| Crystal | Space group | Case | Method | Remark | ⁹¹Zr anisotropic hyperfine coupling constant b (A∥ = a + 2b) [MHz] |
|---|---|---|---|---|---|
| zircon-type ZrSiO4 | - | fluorine-vacancy pair (F_O–V_O), charge -2, spin 1/2, about Cs symmetry, nucleus: Zr with 6 O at 2.11 to 2.33 Å and 1 F at 2.26 Å, 3.38 Å from the atom with the most spin | DD-PBE0 on HSE06 geometries | hardly checked against measurements for such a metal; the orbital term is left out, and may be large; the isotropic part lacks core polarization | 0.83 |
| monoclinic ZrO2 | - | chlorine-nitrogen pair (Cl_O–N_O), charge +1, spin 1/2, on the O site with 3 Zr at a mean 2.09 Å and the O site with 3 Zr at a mean 2.09 Å, about C1 symmetry, nucleus: Zr with 6 O at 2.06 to 2.30 Å and 1 N at 2.16 Å, 2.16 Å from the atom with the most spin | HSE | this charge is never the stable one; the isotropic part lacks core polarization | -1.81 |
| HfZrO4 | Pc | Ti on Hf's site next to Y on Zr's site, polar orthorhombic phase, Hf and Zr in alternate (001) planes, charge 0, spin 1/2, about C1 symmetry, nucleus: Zr with 7 O at 1.98 to 2.29 Å, 3.15 Å from the atom with the most spin | r²SCAN on HSE06 geometries | hardly checked against measurements for such a metal; a lower, rearranged state exists; the isotropic part lacks core polarization; in a test radical the isotropic part was over 25% off the all-electron value | -0.29 |